{"formula": "Ag2ZnGa", "sg": "Cmmm", "xc": "r2SCAN", "density [g/cm³]": 8.997, "mean distance to the nearest neighbour [Å]": 2.801, "lattice constant a [Å]": 5.814, "lattice constant b [Å]": 7.532, "lattice constant c [Å]": 2.957, "mean distance from the Ga site to its 12 nearest neighbours [Å]": 2.845}
{"formula": "monoclinic Rb2NaInI2Cl2", "sg": "P2/m", "xc": "WC", "volume [Å³ per atom]": 37}
{"formula": "tetragonal MgIrGa", "sg": "I4mm", "case": "(001) plane strained biaxially by +2%", "xc": "rSCAN", "density of states within about 0.2 eV of the Fermi level [states/eV per atom]": 0.443, "mean Fermi velocity [10⁵ m/s]": 3.538}
{"formula": "orthorhombic MoInO4", "sg": "Cmmm", "xc": "HSE06", "volume [Å³ per atom]": 12}